Calculated properties

| compound | symmetry | method | remark | heat of formation [eV/atom] |
|---|---|---|---|---|
| BaMg2Pt | Cmcm | r²SCAN | doubtful: it includes the strain energy of another functional's geometry | -0.62 |